With HSE12s+SOC, we obtain for Hg4TeSe3 [Pm] (remark: doubtful: it includes the strain energy of another functional's geometry) an enthalpy of mixing ΔH$_{mix}$ from the Pnma end members HgSe and HgTe of 7.175 meV/atom.